DFT results

Crystal & Space group & Method & Magnetic moment [μ_B/atom] & expt. \\
\hline
TaRuCoNi & F-43m & LDA (VWN) & 0.47 & - \\
Heusler Ni2MnSn & Fm-3m & WC & 0.98 & saturation moment per atom = 1.05 μB (L2_1 Heusler) \\